Compound; Symmetry; Functional; Electron velocity at the Fermi level [10⁵ m/s]
Ru6ThY2; C2/c; r2SCAN; 2.88